crystal; space group; theory; result
Ti2AlGe3; Amm2; DFT-r2SCAN; "Drude plasma energy ħΩ_p 3.08 eV; root mean square (RMS) electron velocity on the Fermi surface 4.40 ×10⁵ m/s; ρλ 24.8 ×10⁻¹⁶ Ω m²; ħω_p,min 2.41 eV; maximum plasma frequency 4.02 eV; figure of merit ρλ along the optimal transport axis 16.3 ×10⁻¹⁶ Ω m²"
ZnIn6Sn; C2/m; DFT-r2SCAN; "Drude plasma energy ħΩ_p 8.32 eV; root mean square (RMS) electron velocity on the Fermi surface 12.6 ×10⁵ m/s; ρλ 9.36 ×10⁻¹⁶ Ω m²; ħω_p,min 8.15 eV; maximum plasma frequency 8.55 eV; figure of merit ρλ along the optimal transport axis 9.08 ×10⁻¹⁶ Ω m²"
NbV2Ga; P4/mmm; DFT-r2SCAN; "Drude plasma energy ħΩ_p 2.69 eV; root mean square (RMS) electron velocity on the Fermi surface 4.01 ×10⁵ m/s; ρλ 28.2 ×10⁻¹⁶ Ω m²; ħω_p,min 2.39 eV; maximum plasma frequency 3.21 eV; figure of merit ρλ along the optimal transport axis 20.0 ×10⁻¹⁶ Ω m²"
EuAg2InS4; I-42m; DFT-r2SCAN; "Drude plasma energy ħΩ_p 2.10 eV; root mean square (RMS) electron velocity on the Fermi surface 1.95 ×10⁵ m/s; ρλ 37.1 ×10⁻¹⁶ Ω m²; ħω_p,min 0.72 eV; maximum plasma frequency 2.52 eV; figure of merit ρλ along the optimal transport axis 27.6 ×10⁻¹⁶ Ω m²"
La2Pt2Zn3; C2/m; DFT-r2SCAN; "Drude plasma energy ħΩ_p 3.76 eV; root mean square (RMS) electron velocity on the Fermi surface 5.10 ×10⁵ m/s; ρλ 19.0 ×10⁻¹⁶ Ω m²; ħω_p,min 2.66 eV; maximum plasma frequency 4.29 eV; figure of merit ρλ along the optimal transport axis 15.4 ×10⁻¹⁶ Ω m²"
TiNiRuGa; F-43m; DFT-r2SCAN; "Drude plasma energy ħΩ_p 3.62 eV; root mean square (RMS) electron velocity on the Fermi surface 3.59 ×10⁵ m/s; ρλ 14.2 ×10⁻¹⁶ Ω m²; transport spin polarization 55 %"
Sr2Au4SnSb3; P-4m2; r2SCAN+rVV10; "Drude plasma energy ħΩ_p 3.47 eV; root mean square (RMS) electron velocity on the Fermi surface 5.90 ×10⁵ m/s; ρλ 26.3 ×10⁻¹⁶ Ω m²; ħω_p,min 3.03 eV; maximum plasma frequency 3.67 eV; figure of merit ρλ along the optimal transport axis 24.0 ×10⁻¹⁶ Ω m²"
Ti3CrIr2; Cmmm; DFT-r2SCAN; "Drude plasma energy ħΩ_p 2.93 eV; root mean square (RMS) electron velocity on the Fermi surface 4.26 ×10⁵ m/s; ρλ 27.3 ×10⁻¹⁶ Ω m²; ħω_p,min 2.76 eV; maximum plasma frequency 3.02 eV; figure of merit ρλ along the optimal transport axis 24.1 ×10⁻¹⁶ Ω m²"
FePd2Ag; P4/mmm; DFT-r2SCAN; "Drude plasma energy ħΩ_p 6.04 eV; root mean square (RMS) electron velocity on the Fermi surface 7.44 ×10⁵ m/s; ρλ 11.9 ×10⁻¹⁶ Ω m²; ħω_p,min 5.74 eV; maximum plasma frequency 6.60 eV; figure of merit ρλ along the optimal transport axis 9.87 ×10⁻¹⁶ Ω m²"
Zr3Sn4Sb2; C2; DFT-r2SCAN; "Drude plasma energy ħΩ_p 3.67 eV; root mean square (RMS) electron velocity on the Fermi surface 6.05 ×10⁵ m/s; ρλ 24.8 ×10⁻¹⁶ Ω m²; ħω_p,min 3.55 eV; maximum plasma frequency 3.76 eV; figure of merit ρλ along the optimal transport axis 22.9 ×10⁻¹⁶ Ω m²"
Zr3RhPt2ZnIn2; Amm2; DFT-r2SCAN; "Drude plasma energy ħΩ_p 3.02 eV; root mean square (RMS) electron velocity on the Fermi surface 3.19 ×10⁵ m/s; ρλ 19.6 ×10⁻¹⁶ Ω m²; ħω_p,min 1.70 eV; maximum plasma frequency 4.42 eV; figure of merit ρλ along the optimal transport axis 10.5 ×10⁻¹⁶ Ω m²"
SrRhAl6; P4/mmm; DFT-r2SCAN; "Drude plasma energy ħΩ_p 5.14 eV; root mean square (RMS) electron velocity on the Fermi surface 7.73 ×10⁵ m/s; ρλ 15.2 ×10⁻¹⁶ Ω m²; ħω_p,min 3.93 eV; maximum plasma frequency 5.64 eV; figure of merit ρλ along the optimal transport axis 12.6 ×10⁻¹⁶ Ω m²"
Na3B20; Cmmm; DFT-r2SCAN; "Drude plasma energy ħΩ_p 2.93 eV; root mean square (RMS) electron velocity on the Fermi surface 6.10 ×10⁵ m/s; ρλ 38.3 ×10⁻¹⁶ Ω m²; ħω_p,min 2.13 eV; maximum plasma frequency 4.04 eV; figure of merit ρλ along the optimal transport axis 24.8 ×10⁻¹⁶ Ω m²"
Ta3NiB3; Cmcm; DFT-r2SCAN; "Drude plasma energy ħΩ_p 3.56 eV; root mean square (RMS) electron velocity on the Fermi surface 3.37 ×10⁵ m/s; ρλ 14.3 ×10⁻¹⁶ Ω m²; ħω_p,min 3.08 eV; maximum plasma frequency 4.08 eV; figure of merit ρλ along the optimal transport axis 11.5 ×10⁻¹⁶ Ω m²"
Mg2Ir5Si3; Cmc21; DFT-r2SCAN; "Drude plasma energy ħΩ_p 2.48 eV; root mean square (RMS) electron velocity on the Fermi surface 3.07 ×10⁵ m/s; ρλ 27.6 ×10⁻¹⁶ Ω m²; ħω_p,min 1.94 eV; maximum plasma frequency 2.91 eV; figure of merit ρλ along the optimal transport axis 22.3 ×10⁻¹⁶ Ω m²"
La3Rh4Sb4; Immm; DFT-r2SCAN; "Drude plasma energy ħΩ_p 2.33 eV; root mean square (RMS) electron velocity on the Fermi surface 3.35 ×10⁵ m/s; ρλ 32.3 ×10⁻¹⁶ Ω m²; ħω_p,min 2.15 eV; maximum plasma frequency 2.44 eV; figure of merit ρλ along the optimal transport axis 28.4 ×10⁻¹⁶ Ω m²"
RbNbNiS3; P2_1/m; DFT-r2SCAN; "Drude plasma energy ħΩ_p 0.43 eV; root mean square (RMS) electron velocity on the Fermi surface 1.69 ×10⁵ m/s; ρλ 548 ×10⁻¹⁶ Ω m²; ħω_p,min 0.15 eV; maximum plasma frequency 0.65 eV; figure of merit ρλ along the optimal transport axis 258 ×10⁻¹⁶ Ω m²"
Pd7GaP2Te2; I4/mmm; DFT-r2SCAN; "Drude plasma energy ħΩ_p 4.83 eV; root mean square (RMS) electron velocity on the Fermi surface 7.83 ×10⁵ m/s; ρλ 18.1 ×10⁻¹⁶ Ω m²; ħω_p,min 1.73 eV; maximum plasma frequency 5.78 eV; figure of merit ρλ along the optimal transport axis 13.2 ×10⁻¹⁶ Ω m²"
AuSc5Se4; I4/m; DFT-r2SCAN; "Drude plasma energy ħΩ_p 1.97 eV; root mean square (RMS) electron velocity on the Fermi surface 3.14 ×10⁵ m/s; ρλ 42.5 ×10⁻¹⁶ Ω m²; ħω_p,min 1.55 eV; maximum plasma frequency 2.15 eV; figure of merit ρλ along the optimal transport axis 36.6 ×10⁻¹⁶ Ω m²"
PrAu3Al7; R-3c; DFT-r2SCAN; "Drude plasma energy ħΩ_p 3.58 eV; root mean square (RMS) electron velocity on the Fermi surface 7.11 ×10⁵ m/s; ρλ 28.4 ×10⁻¹⁶ Ω m²; ħω_p,min 2.15 eV; maximum plasma frequency 4.11 eV; figure of merit ρλ along the optimal transport axis 22.0 ×10⁻¹⁶ Ω m²"
RbTl2ZrI8; P-1; r2SCAN+rVV10; "Drude plasma energy ħΩ_p 2.07 eV; root mean square (RMS) electron velocity on the Fermi surface 12.5 ×10⁵ m/s; ρλ 142 ×10⁻¹⁶ Ω m²; ħω_p,min 0.03 eV; maximum plasma frequency 3.59 eV; figure of merit ρλ along the optimal transport axis 47.3 ×10⁻¹⁶ Ω m²"
VWSb; I4/mmm; r2SCAN+rVV10; "Drude plasma energy ħΩ_p 2.67 eV; root mean square (RMS) electron velocity on the Fermi surface 3.63 ×10⁵ m/s; ρλ 26.4 ×10⁻¹⁶ Ω m²; ħω_p,min 0.60 eV; maximum plasma frequency 3.24 eV; figure of merit ρλ along the optimal transport axis 18.0 ×10⁻¹⁶ Ω m²"
Ba2PtAuZn6; Fm-3m; DFT-r2SCAN; "Drude plasma energy ħΩ_p 3.31 eV; root mean square (RMS) electron velocity on the Fermi surface 4.32 ×10⁵ m/s; ρλ 22.1 ×10⁻¹⁶ Ω m²; transport spin polarization 22 %"
EuHg2In; Fm-3m; DFT-r2SCAN; "Drude plasma energy ħΩ_p 5.18 eV; root mean square (RMS) electron velocity on the Fermi surface 7.65 ×10⁵ m/s; ρλ 14.7 ×10⁻¹⁶ Ω m²"